DFT results

DFT-HSE06 run on Ti₂Rh₂Co₃Ni (Fmmm, #69), +2.4% uniaxial deformation along [001] (remark: without LO-TO splitting) finished: maximum zone-center phonon frequency (no LO-TO splitting) = 301 cm⁻¹
DFT-r2SCAN run on Zr₃MoIr₂ (Cmmm, #65), same cell size and shape as Ti₃MoIr₂ (remark: without LO-TO splitting) finished: maximum zone-center phonon frequency (no LO-TO splitting) = 305 cm⁻¹
DFT-PBEsol run on cristobalite-like GeSe₂ (I4̄2d, #122) (remark: without LO-TO splitting) finished: maximum zone-center phonon frequency (no LO-TO splitting) = 290 cm⁻¹
PET-OMat-S (machine-learned potential) run on Pt₇Ni (Fm3̄m, #225) finished: E_f = -0.03 eV per atom
DFT-PBEsol run on Si₅C (Imm2, #44) finished: E_f = 0.12 eV per atom
OFR2 run on TiVC (Cm, #8) finished: N(E) within ~0.2 eV of EF = 0.834 states/eV per atom
HLE16 run on SrY2F8 (C2/m) (remark: doubtful) finished: direction-averaged hole mass mh (harmonic mean) = 5.192 m_e
DFT-r2SCAN run on SrSnP (P2₁/m, #11) finished: atomic volume = 28.2 Å3/atom
DFT (LDA) run on ordered Sr₀.₂₅Ba₀.₇₅S (P4/mmm, #123) finished: calculated lowest direct bandgap = 2.029 eV
DFT-PBEsol run on Ca₂AsSb₂ (Immm, #71) finished: N(E) within ~0.2 eV of EF = 0.277 states/eV per atom
mBEEF run on LaPdGa₂Al₄ (P4/mmm, #123) finished: N(E) within ~0.2 eV of EF = 0.234 states/eV per atom
HSE12s+SOC run on SrHfNb₂O₈ (C2/m, #12) (remark: doubtful) finished: direction-averaged hole mass mh (harmonic mean) = 1.966 m_e
PBEsol+DMFT run on L12 MnPt3 (Pm-3m), +0.8% biaxial strain in the (110) plane finished: largest paramagnetic-state d-shell local moment at long times = 3.978 μB, maximum short-time (τ = 0) d-shell moment = 4.082 μB
DFT-HSE06 run on ordered RuCuZn₁.₅Cd₀.₅ (Fmmm, #69), biaxially strained by +2% in the (001) plane finished: atomic volume = 14.3 Å3/atom
DFT-PBEsol run on HfPdAgAl (F4̄3m, #216) (remark: without LO-TO splitting) finished: maximum zone-center phonon frequency (no LO-TO splitting) = 227 cm⁻¹
DFT-PBEsol run on Fr₄Ag₃AuS₄ (C2/m, #12) finished: electron effective mass m* = 0.34 m_e
WC run on ordered Sc₀.₂₅In₀.₅Al₀.₂₅N (Amm2, #38), 5 GPa finished: calculated lowest direct bandgap = 1.391 eV
r2SCAN+D3(BJ)+SOC run on VWS₃Se (P3m1, #156) finished: net magnetization = 0.16 μB/atom
PET-OMAD-S (machine-learned potential) run on Rb2Sb2STeSe2 (P1) finished: bulk modulus K = 13 GPa
DFT-r2SCAN run on CuMnAs (P4/nmm), -3% biaxial strain in the (001) plane, other dimensions held (remark: not the ground state; doubtful: it relaxed to a cell whose proportions differ from the given one's by over 8%; without LO-TO splitting) finished: maximum zone-center phonon frequency (no LO-TO splitting) = 233 cm⁻¹
DFT-HSE06 run on BaAu₂In₂ (I4/mmm, #139) finished: bulk modulus K = 54 GPa
DFT-HSE06 run on 1T-PdS₂ (P3̄m1, #164) finished: N(E) within ~0.2 eV of EF = 0.167 states/eV per atom, mean Fermi velocity ⟨vF⟩ = 3.642 10⁵ m/s
DFT-r2SCAN run on Ti₆AgGe (P6̄m2, #187) (remark: doubtful) finished: intrinsic resistivity at 300 K = 102.5 μΩ cm
WC run on ZrGe (Cmcm, #63) finished: N(E) within ~0.2 eV of EF = 0.356 states/eV per atom, mean Fermi velocity ⟨vF⟩ = 3.923 10⁵ m/s